{"compound": "Al₂GaAsSb₂", "space_group": "Cm", "system": "neutral vacancy on the Al sublattice (next to 1 As and 3 Sb), 36-site supercell, all Δμ = 0 relative to the elemental phases", "method": "GGA-PBEsol", "defect formation enthalpy ΔH_f [eV]": 2.56}
{"compound": "Cu₂AgNi", "space_group": "I4/mmm", "system": "(100) slab, d_slab = 5.6 Å", "method": "HSE06", "remark": "doubtful: the k-mesh, or the interpolation on it, may be too coarse", "workfunction [eV]": 4.31}
{"compound": "Mn3Fe3Co", "space_group": "R3m", "system": "(11-20) surface, 6.1 Å film", "method": "optPBE-vdW", "remark": "not the ground state; doubtful", "N(E) within ~0.2 eV of E_F [states/eV per atom]": 1.274, "spin polarization near the Fermi level [%]": -5.10, "maximum local spin moment [μB]": 2.981}
{"compound": "magnesium selenide", "space_group": "Pmmn", "system": "S-for-Se substitution (site 2 of 2), doped with 8.33% sulfur", "method": "LDA", "theoretical widest DOS gap near the Fermi level E_F [eV]": 2.252, "theoretical E_LUMO − E_HOMO [eV]": 2.252, "lab value": "undoped MgSe (zinc blende, F-43m): band gap 4.05 eV (300 K)"}
{"compound": "pyrochlore-type lanthanum zirconate", "system": "C-for-O substitution (next to 4 La), 1 out of 28", "method": "HSE06", "remark": "doubtful: the run may have ended in a false, metastable or unconverged electronic or spin state", "theoretical widest DOS gap near the Fermi level E_F [eV]": 2.411, "theoretical E_LUMO − E_HOMO [eV]": 0.000}
{"compound": "ZrGeO4", "space_group": "I41/a", "system": "Se substituting for Ge, 1 in 4", "method": "HSE06", "remark": "doubtful: it includes the strain energy of another functional's geometry", "energy of substitution [eV]": 5.06}
{"compound": "Al₄CuNi₄Pt", "space_group": "Amm2", "method": "r²SCAN", "volume per atom [Å3/atom]": 12.1}
{"compound": "Ga₈Mg", "space_group": "I4/mmm", "method": "GGA-PBEsol", "density [g/cm^3]": 6.028, "average nearest-neighbor distance [angstrom]": 2.883, "unit-cell edge length a [angstrom]": 8.945, "cell length c [angstrom]": 4.008, "average distance d_avg from Ga to the 12 nearest atoms [angstrom]": 2.931}